Simulation summary

an isolated slab with 2 metal-atom layers built from bulk P42/nmc ZrO2 in the (110) orientation (symmetry-restricted bare slab, Miller indices for a 3.6 × 3.6 × 5.2 Å cell) was studied in r2SCAN+rVV10 (remark: not checked against measurements; keeps its phase only while its symmetry is held), where its ⟨q_Bader⟩ of cations in cation layer 1 (surface layer = 1, average of both faces) equals 2.56 e.

a free-standing (010) slab of polar orthorhombic (Pca21) HfO2 with 4 cation layers (polarization along c, fluorine substituted for oxygen 2:1 on both surfaces, 2 O replaced per surface per 26 Å² cell) was studied in r2SCAN+rVV10 (remark: not checked against measurements; it may have no barrier to the lower form; only metastable), where its mean cation Bader charge QB in cation layer 1 from the higher-vacuum-level side equals 2.71 e, its mean cation Bader charge QB in cation layer 2 from the higher-vacuum-level side equals 2.66 e, its mean cation Bader charge QB in cation layer 3 from the higher-vacuum-level side equals 2.67 e and its mean cation Bader charge QB in cation layer 4 from the higher-vacuum-level side equals 2.75 e.

a substrate-free Hf0.5Zr0.5O2 film 6 cation layers thick, cut parallel to the (010) plane of the antipolar Pbca crystal (orientation given for a 10.0 Å × 5.2 Å × 5.1 Å cell, alternating hafnium and zirconium planes, biaxial strain ε = +3%, bare surfaces) was studied in r2SCAN+rVV10 (remark: not checked against measurements; it may have no barrier to the lower form; only metastable), where its mean cation Bader charge QB in cation layer 1 from the higher-vacuum-level side equals 2.58 e, its mean cation Bader charge QB in cation layer 2 from the higher-vacuum-level side equals 2.67 e, its mean cation Bader charge QB in cation layer 3 from the higher-vacuum-level side equals 2.68 e, its mean cation Bader charge QB in cation layer 4 from the higher-vacuum-level side equals 2.68 e, its mean cation Bader charge QB in cation layer 5 from the higher-vacuum-level side equals 2.65 e and its mean cation Bader charge QB in cation layer 6 from the higher-vacuum-level side equals 2.59 e.